formula	space group	case	theory	remark	local moment on the Au atom (charge +3, in its PAW sphere) [μB]
hexagonal lanthanum(III) oxide	#164	Au_La	DFT-r2SCAN	the spin is unsure	0.03